With r²SCAN, we obtain for CrW₂TeO₁₂ [P1, No. 1] an average volume per atom of 12 Å³ per atom. With r²SCAN, we obtain for Ag₆Al [R3̄, No. 148] an average volume per atom of 17 Å³ per atom. With r²SCAN, we obtain for Gd₃Mg₃CuAl₂ [P6̄2m, No. 189] a density of states at the Fermi energy of 0.42 per eV per atom. Calculations on YPt2In [P63/mmc] with r²SCAN yield a reflectance at a wavelength of 450 nm of 44 %, a reflectance at a wavelength of 550 nm of 48 %, a reflectance at a wavelength of 633 nm of 55 % and a reflectance at a wavelength of 650 nm of 57 %.